Calculated properties

* monoclinic ZrO2 in P21/c, Si on Zr's site next to Ti on Zr's site, charge -1, spin 1/2, about C1 symmetry, nucleus: Zr with 7 O at 2.07 to 2.25 Å, 3.37 Å from the atom with the most spin: HSE06 (remark: hardly checked against measurements for such a metal; the isotropic part lacks core polarization) axial ⁹¹Zr hyperfine coupling b (A∥ = a + 2b) 0.23 MHz